* Nb₂Ti (P3̄m1): r²SCAN 300 K resistivity of 8-nm-wide square nanowires calculated with the r²SCAN functional 45.9 uOhm cm
* CuZnC₃N₃ (Ima2): PBE0 E_g^PBE0 5.87 eV
* HgMoO₄ (mercury(II) molybdate) (C2/c): DD-r2SCANH with spin-orbit coupling excess of the smallest direct bandgap over the fundamental bandgap at the DD-r2SCANH level 0.27 eV
* Li3Cd2InS4 (P-3m1): a calculation of effective masses (r2SCAN on HSE06's structure, without spin-orbit coupling) lowest hole effective mass in any crystal direction 0.27 m₀, hole effective mass in the heaviest direction 3.79 m₀, VB1–VB2 splitting at the VBM 0.87 eV, minimum CB to CB+1 separation ΔE_min around the CBM 0.71 eV, min[E_VB1(k) − E_VB2(k)] for the top two valence bands near the VBM (r2SCAN) 0.77 eV
* LaAgTe₂ (P2₁2₁2₁), temperature: 300: Boltzmann equation in PET-MAD, on a structure that the potential relaxed and DFT didn't Tr(κ_L)/3 at 300 K (BTE, ML interatomic potential) 0.84 W/m·K, phonon thermal conductivity in the direction of highest conductivity at 300 K from Boltzmann transport calculations with an ML potential 0.93 W/m·K, κ_L along the lowest-κ direction at 300 K (MLIP, BTE) 0.77 W/m·K, ratio of maximum to minimum directional lattice thermal conductivity at 300 K from the Boltzmann transport equation with a machine learning interatomic potential 1.21, MLIP-BTE average κ_lat at 300 K with no isotope scattering 0.84 W/m·K, mode-averaged relative phonon linewidth ⟨Γ/ω⟩ (MLFF + BTE, 300 K) 4.3 %
* BePtSi (F4̄3m): r²SCAN density ρ 8.99 g cm⁻³, formation energy with respect to competing phases 51 meV atom⁻¹, density of states at the Fermi energy 0.36 per eV per atom
* ThPoTe₃ (P4/nmm): r2SCAN, from the optical spectrum ħω_p (Drude) 5.40 eV
* NaHg (Cmmm): r²SCAN density ρ 7.39 g cm⁻³, formation energy with respect to competing phases -17 meV atom⁻¹, cohesive energy E_c 1.03 eV/atom, density of states at the Fermi energy 0.36 per eV per atom